DFT results

The Nb-vacancy pair (NbHf–VO) in monoclinic hafnium oxide in No. 14 (O site with Hf coordination number 4 and average bond distance 2.20 Å, supercell moment 0 μB for charge +1, 1 μB for charge 0) was studied in HSE06 (remark: the host also self-traps holes; such values missed their lab check), where its free-to-bound emission linewidth at 0 K (hole capture in charge state 0) equals 0.50 eV.